Simulation summary

Q: What does r²SCAN molecular dynamics give for the recoil ejection of F from the surface of AlN(0001), with NH2 on three in four of the top Al atoms and NH3 on the rest, then modified (NH2 replaced by F: 1.0 per nm²) (kick along the outward normal to the F atom, which has 1 F-Al bond to the surface and lies 0.80 Å below the highest atom, 1.00 nm² cell at 0 K) (remark: not checked against measurements)?
A: The outward kinetic energy of the emitted fluorine atom far from the surface, estimated for a recoil of 10.65 eV is 2.17 eV.

Task: estimate the r²SCAN molecular dynamics result for the recoil ejection of F from the surface of a-HfO₂, initially bare, with O swapped for 2 F at 0.8 nm⁻² (kick along the outward normal to the F atom, which has 2 F-Hf bonds to the surface and lies 0.57 Å below the highest atom, 1.19 nm² cell at 0 K) (remark: not checked against measurements; the fragment may still share charge with the slab where its flight was stopped; a learned potential made the glass).
Answer: outward kinetic energy of the emitted fluorine atom far from the surface, estimated for a recoil of 9.467 eV 0.48 eV